Formula	Symmetry	Theory	Energy of mixing from InGa3As2Sb2 and InAl3As2Sb2 in the Pm structure [meV/atom]
InAlGa₂As₂Sb₂	Pm, monoclinic	LDA	2.819